Calculated properties

Task: estimate the rev-vdW-DF2 result for RhCl(CO)2 adsorbed on Rh(111) with an O precoverage of 6.0 nm⁻² (1.01 nm² cell).
Answer: shortest Rh_ads–Rh_surf distance 2.76 angstrom, shortest adsorbate-to-substrate Cl–Rh bond distance 2.38 angstrom, r_max(Rh–C), adsorbate-internal bonds 1.86 angstrom, length of the C–O bond in the adsorbed state 1.15 angstrom and length of the Rh–Cl bond in the adsorbed state 2.37 angstrom